DFT results

We ran DFT-PBEsol on a 2D form of SnPtSe2S2 and found that its energy of mixing from SnPtS4 and SnPtSe4 as such sheets is 18.83 meV/atom.
We ran SevenNet-l3i5 (machine-learned potential) on a sheet of Sn2Pt2Se7S and found that its energy of mixing from SnPtS4 and SnPtSe4 as such sheets is 2.239 meV/atom.
When a 2D form of Sn2Pt2Se3S5 is calculated with DFT-PBEsol (remark: doubtful: it includes the strain energy of another functional's geometry), the energy of mixing from SnPtS4 and SnPtSe4 as such sheets is 15.23 meV/atom.